At the PBE0-D3(BJ) level, the gas-phase reaction Li(NEtMe) → Li + NEtMe shows a Li-N bond distance to the departing ligand in the reactant complex of 1.744 angstrom, a total Mayer-Wiberg bond order to the leaving ligand of 0.28, a k$_{rel}$ (relaxed force constant) of the bond undergoing dissociation of 179 N/m, a Σq_Bader over the atoms of the leaving ligand, reactant state of -0.90 e and a D$_e$ to unrelaxed fragments of 230 kJ/mol. According to r2SCAN-D4//ωB97X-D3(BJ), the gas-phase electron-impact dissociative ionization e + FeCl(CO)$_3$ → FeCl(CO)$_2$⁺ + CO + 2e (remark: not checked against measurements; a ground state's spin is unsure) has a thermochemical threshold at 0 K of 9.52 eV. According to r2SCAN+rVV10, TiO$_2$:Al,Ta (rutile, 1 Al_Ti + 1 Ta_Ti in 8 f.u.) (lowest arrangement found, (110) film at -2% biaxial strain, space group Cm) (remark: not checked against measurements; for one orientation of the dopants) has a strain energy with respect to the stress-free structure of 48.0 meV per formula unit and a mean biaxial stress (negative if compressive) of -12.7 GPa. According to ωB97M-V/SMD//B3LYP-D4, the third transition state in the aqueous cleavage of the Si-O bond of SiF3-OSiH3 (a cluster model of SiO2) by HF with H3O⁺ (3 further explicit waters, etchant at 1 mol/L, its parts already together, associative path; at this point: Si-O breaks) has a WBI of the Si–O bond to the leaving group of 0.17, an IAO-derived charge of the silicon center of 2.14 e and a partial charge on the leaving oxygen from intrinsic atomic orbital analysis of -0.86 e. At the RPBE//rev-vdW-DF2 level, the surface reaction SiCl$_3$CH$_3$* → SiCl$_2$CH$_3$* + Cl* on the Si-terminated IrSi(011) surface (axes b < a < c) (remark: further bonds break past the saddle) shows an apparent activation energy relative to the gas-phase reactant of 1.44 eV. At the rev-vdW-DF2 level, H$_2$ on Si-terminated hexagonal MoSi$_2$(10$\bar{1}$1) (remark: this method missed its lab check on binding energies) shows a harmonic-oscillator adsorption free energy at 10 Pa, 200 °C of 0.62 eV, a harmonic-oscillator adsorption free energy at 10 Pa, 300 °C of 0.75 eV and a harmonic-oscillator adsorption free energy at 10 Pa, 400 °C of 0.87 eV. At the r2SCAN+rVV10 level, a 5-atom Ru cluster on hydroxylated α-Al$_2$O$_3$(0001), with 15.3 bridging OH per nm² (lowest flat-lying form) (remark: the flat form isn't level) shows a shortest Ru-Ru distance in the cluster of 2.25 angstrom, a d$_{min}$ to surface O of 2.28 angstrom, a cluster charge by Bader (QTAIM) partitioning of 0.08 e, a net spin magnetization of the cluster by Hirshfeld partitioning of 0.3 μB and an adhesion energy relative to the free cluster frozen in its supported geometry (positive = bound) of 2.64 eV. At the r2SCAN+rVV10 level, the reaction O-H* + GaEt3 → O-GaEt2* + C2H6 (first ligand exchange) on low-cristobalite SiO$_2$(101) with 4.9 single silanol groups per square nanometre (1.63 nm² cell) (remark: this method missed its lab check on barriers) shows an activation barrier relative to the adsorbed state of 0.73 eV, an E$_{TS}$ relative to separated reactants of -0.27 eV, a ΔE‡_rev (adsorbed products) of 1.60 eV and an energetic span of the reaction path, desorption included (largest rise from any state to a later one) of 0.73 eV. According to PBEsol, LuRh$_3$B$_2$ in P6/mmm has a lattice constant a of 5.3241 angstrom and a lattice parameter c of 3.0968 angstrom. At the transition-state theory on r2SCAN+rVV10 level, a single Ti adatom on monolayer 1T-HfS2 (remark: this method missed its lab check on barriers; may depend on the cell and k-mesh) shows a hop frequency per pathway in the easiest direction at 25 °C of 1.6e-05 s⁻¹, a hop frequency per pathway in the easiest direction at 100 °C of 0.055 s⁻¹, a hop frequency per pathway in the easiest direction at 250 °C of 610 s⁻¹ and a hop frequency per pathway in the easiest direction at 400 °C of 110000 s⁻¹. According to rev-vdW-DF2, the dissociation of adsorbed AlBr$_3$ into adsorbed AlBr$_2$ and Br on the Al/Sc-terminated Al$_3$Sc(111) surface (remark: this method missed its lab check) has an activation energy from the adsorbed reactant of 0.08 eV and an apparent activation energy relative to the gas-phase reactant of -1.96 eV. According to LAK on r2SCAN geometries, an O atom (bonded to 2 In, 1 Ga and 1 Zn at 1.97 to 2.26 Å) in a-InGaZnO$_4$ model prepared by cooling at 3 K/ps (defect-free, quenched sample 1) (remark: such values missed their lab check; a learned potential made the glass) has a ¹⁷O quadrupole coupling C_Q (eQV_zz/h) of 1.62 MHz. At the HSE06 level, N-vacancy defect near the interface between Al$_2$O$_3$ and GaN(0001) (6.2 Å into the GaN from interface 2, the N face, (000-1), of GaN against Al2O3, at a site bonded to 4 Ga) (remark: one site in one model; this method missed its lab check) shows an isotropic HFCC (69Ga) of the atom with the largest spin population, charge state 0 of 968.4 MHz. At the harmonic transition-state theory on r2SCAN+rVV10//rev-vdW-DF2 level, the reaction Ti(N(CH3)2)3Cp(NH)* → Ti(N(CH3)2)2Cp(NH)* + N(CH3)2* on N/Ti-terminated TiN(100) (remark: the same calculation in rev-vdW-DF2 missed its lab check on barriers) shows a log10(k$_f$/s⁻¹) at 200 °C of 12.5, a log10(k$_f$/s⁻¹) at 300 °C of 12.5, a log10(k$_f$/s⁻¹) at 400 °C of 12.6 and a log10(k$_{rev}$/s⁻¹) at 300 °C, per site at unit coverages of -2.0. At the LDA level, wurtzite AlN with Lu on 25% of the cation sites (stress-free, one quasi-random Al36Lu12N48 cell) shows a v$_L$ along c at constant D of 7.20 km/s. At the RPBE//rev-vdW-DF2 level, the reaction SiHN(C(CH3)(NCH3))(CH3)* → Me-amd* + SiH* on Cu(111) (Me-amd: N,N'-dimethylacetamidinate) (remark: not checked against measurements) shows a reaction energy for separately adsorbed reactants and products of 0.37 eV. According to PBE0-D3(BJ)//ωB97X-D3(BJ), the gas-phase dissociative electron attachment e⁻ + CF3CH2CHF2 → CHF2CH2⁻ (as loosely held pieces) + CF3 (parent molecule: 1,1,1,3,3-pentafluoropropane) (remark: not checked against measurements) has a thermochemical threshold at 0 K of 2.36 eV. According to PBEsol on HSE06 geometries, the (F$_{\mathrm{C}}$ + P$_{\mathrm{Si}}$) complex in 4H-silicon carbide in P6$_3$mc (4H polytype, charge +1, spin 1/2, on the hexagonal site of Si and the quasi-cubic site of C, about C1 symmetry, nucleus: C with 4 Si at 1.88 to 1.89 Å, 1.88 Å from the atom with the most spin) has a ¹³C isotropic hyperfine parameter a$_{iso}$ of 4.05 MHz, a ¹³C anisotropic hyperfine parameter b (A∥ = a + 2b) of 3.10 MHz and an integrated spin magnetization in the atom's Voronoi volume of 0.036 electrons. According to HSE06 on r2SCAN geometries, the coherent twin boundary on (111) in BN in F-43m (a rotation twin, under 3% compressive strain along the plane's normal, counting the work against that constant stress) has a change in electron potential energy across the fault in the direction of the cation face of 0.044 eV. At the r2SCAN+rVV10 level, (cyclopentadienyl)trimethoxohafnium adsorbed on hydroxylated m-ZrO$_2$($\bar{1}$11) with 4.5 bridging OH/nm² (1.33 nm² cell) (remark: includes a rearrangement of the surface) shows a Δμ per cell on adsorption (positive for positive end outward) of 0.21 e Å, a ZPE correction to the adsorption energy of 0.13 eV and an entropy change on adsorption (harmonic approximation, 250 °C, 1 bar) of -305 J/(mol K). According to LDA, polar orthorhombic (Pca21) HfO2 with Al on 6.25% of the cation sites and Nb on 6.25% of the cation sites (stress-free, one quasi-random Hf28Al2Nb2O64 cell, uniform polarization reversal with the polar and spacer layers swapping roles) (remark: not checked against measurements) has a switching barrier E$_b$ of 91.8 meV per formula unit, a relative energy of the reversed state (initial state = 0, dopants not redistributed) of 9.2 meV per formula unit and a half of the polarisation reversal 2P_s along the c-axis of 53.3 μC cm⁻². According to scalar-relativistic r2SCAN, a pair of neutral Ne and Ta atoms in vacuum (lowest electronic state found, relative to the separate atoms) (remark: not checked against measurements; lacks spin-orbit coupling, which matters here) has a pair potential V(r) at r = 0.8 Å of 193.2 eV, a pair potential V(r) at r = 0.9 Å of 119.5 eV, a pair potential V(r) at r = 1 Å of 76.18 eV, a pair potential V(r) at r = 1.1 Å of 49.22 eV, a pair potential V(r) at r = 1.2 Å of 31.95 eV and a pair potential V(r) at r = 1.3 Å of 20.80 eV. At the r2SCAN+rVV10 level, wz-GaN with Ti and compensating vacancies on 18.8% and 6.25% of the cation lattice sites, respectively (stress-free, one quasi-random Ga36Ti9N48 cell) (remark: this method missed its lab check) shows an ε$_{xx}$^∞ (x ⊥ c) of 5.78 and an ε$_∞$,∥ of 6.02. According to harmonic transition-state theory on r2SCAN+rVV10//rev-vdW-DF2, c-[C(C(CH)(CH$_3$))CHCHC(CH$_3$)CHCH]* + O* → c-[C(C(C)(CH$_3$))CHCHC(CH$_3$)CHCH]* + OH* on Ru(0001) (remark: the same calculation in rev-vdW-DF2 missed its lab check on barriers) has a log10 k$_{fwd}$ (s⁻¹ per site, unit coverages) at 200 °C of -2.8, a log10 k$_{fwd}$ (s⁻¹ per site, unit coverages) at 300 °C of 0.0, a log10 k$_{fwd}$ (s⁻¹ per site, unit coverages) at 400 °C of 2.0 and a log10(k$_{rev}$/s⁻¹) at 300 °C, per site at unit coverages of 4.3. According to PW6B95-D3(BJ)//ωB97X-D3(BJ), the gas-phase ligand exchange Ru(C2H5)Cp(CO)2 + AlH3 → RuHCp(CO)2 + AlH2(C2H5) (remark: not checked against measurements) has an enthalpy of reaction at 298 K of -57.8 kJ/mol. At the r2SCAN+rVV10 level, the reaction HCl(g) → Cl* + H* (dissociative adsorption) at the two atoms of one dimer (bare As and bare As) on clean (001) surface of GaAs in the β2(2×4) structure (the dimer is a top one, 2.55 nm² cell) (remark: not checked against measurements) shows an E$_{ads}$ of the unreacted molecule (negative = bound) of -0.33 eV and a reaction energy ΔE, separated reactants → product of 0.54 eV. At the rev-vdW-DF2 level, the (110) facet of PdAl in P2$_1$3 (outer planes as cut: AlPd/Al/Al/AlPd at depths of 0.0/0.7/1.1/1.7 Å) (remark: not checked against measurements) shows a work function Φ of 4.74 eV. According to ωB97X-D3(BJ), the pre-reaction complex of the gas-phase protolysis Zn(CH$_3$)$_2$ + N$_2$H$_4$ → Zn(NH$_2$NH)(CH$_3$) + CH$_4$ (singlet) has an interatomic distance R(Zn-C) for the bond cleaved during the reaction of 1.97 angstrom, a Zn–C Mayer BO (bond cleaved in the reaction) of 0.97, an interatomic distance R(H-N) for the bond cleaved during the reaction of 1.01 angstrom, a H–N Mayer BO (bond cleaved in the reaction) of 0.98, a zinc–nitrogen distance for the bond that the reaction forms of 2.33 angstrom and a MBO of the Zn–N bond that forms in the reaction of 0.22. At the harmonic transition-state theory on RPBE//rev-vdW-DF2 level, the reaction CHCCCHCHC* → CCHCHC* + CHC* on Rh(211) shows a log10(k$_f$/s⁻¹) at 200 °C of -0.2, a log10(k$_f$/s⁻¹) at 300 °C of 2.2, a log10(k$_f$/s⁻¹) at 400 °C of 3.9 and a log10(k$_{rev}$/s⁻¹) at 300 °C, per site at unit coverages of -2.2. According to LDA, wurtzite GaN doped with 8.33% Gd on the cation sites ((0001) film at -3% biaxial strain, one quasi-random Ga44Gd4N48 cell, single domain) (remark: the same calculation in r2SCAN+rVV10 missed its lab check) has a d$_{33}$,f along the film normal of 1.38 pm/V. According to r2SCAN molecular dynamics, one impact of a neutral 15 eV Ar atom on single MoS$_2$ sheet (incident along the normal, on a line that passes 1.44 Å from S at the top and 1.89 Å from S at the top, slab at 0 K, depths below the host's highest atom, negative above it) (remark: one trajectory, not a mean) has a total kinetic energy of the slab atoms after 1.3 fs of 0.00 eV, a total kinetic energy of the slab atoms after 8.9 fs of 0.00 eV, a total kinetic energy of the slab atoms after 16.6 fs of 0.01 eV, a total kinetic energy of the slab atoms after 24.8 fs of 0.28 eV, a total kinetic energy of the slab atoms after 32.7 fs of 1.55 eV and a total kinetic energy of the slab atoms after 38 fs of 2.52 eV. At the r2SCAN+rVV10 level, the band of the bend of SiH bonded to two Cl and Ge (the higher in wavenumber of 2 such; one mode per cell) at the reacting site after the step SiH2Cl2(g) → SiHCl2* + H* (at the two atoms of one dimer (bare Ge and bare Ge)) on Si(001)-2×1 surface without adsorbates (2.4 nm² cell) (remark: the product may have lower forms) shows a harmonic vibrational frequency of 780 cm^-1.